NaLi2GaI4 (I4/mmm) by LDA (remark: doubtful: the cell and its end members may not have kept one structure) -> E_mix (ref. Na3GaI4 and Li3GaI4, both I4/mmm) 15.54 meV/atom